Computed values

According to HSE, Al2Ir3V in No. 123 has an average DOS within approximately ±0.4 eV of the Fermi level of 0.321 states/eV per atom and a highest zone-center phonon frequency of the computed cell of 410.3 cm^-1.
At the optB86b-vdW level, Al6WNbHf4 in No. 12 shows an average DOS within approximately ±0.4 eV of the Fermi level of 0.604 states/eV per atom.
At the HSE level, YFeB in P4/nmm (remark: doubtful: the cell isn't fully relaxed) shows an average DOS within approximately ±0.4 eV of the Fermi level of 0.418 states/eV per atom, a spin polarization near the Fermi level of 9.60 % and a largest atomic spin magnetic moment of 2.636 Bohr magnetons.
According to LDA, Ti10CdIn in C2/m (-3% uniaxial strain along [100]) has an average DOS within approximately ±0.4 eV of the Fermi level of 1.316 states/eV per atom, a strain energy of 2.265 meV/atom and a σ_uniaxial (tensile > 0) of -1.304 GPa.